Simulation summary

1. hydrogen-passivated Si(100)-2×1 surface with a single H on every dimer atom, C atom (in C8H11O2Si; bonded to H and 2 C; one of 5 alike) of the adsorbed product of the step Si-H* + SiPh(OMe)3 → Si-SiPh(OMe)2* + MeOH, at a coverage of 0.85/nm²: r²SCAN ΔSCF on r²SCAN+rVV10 geometries (remark: not checked against measurements; the product may have lower forms) initial-state part of the C 1s shift (relative to C bonded to H and 2 C in gaseous SiPh(OMe)3, a mean over 2 such atoms) 0.35 eV
2. zinc-blende ZnSe (F-43m), Al on Zn's site next to N on Se's site, charge 0, C3v symmetry, local vibrational mode: the highest of 4, shared by the defect's Al and N: PBEsol at r²SCAN's lattice harmonic wavenumber for a supercell of 64 lattice sites with single-k-point sampling 661 cm⁻¹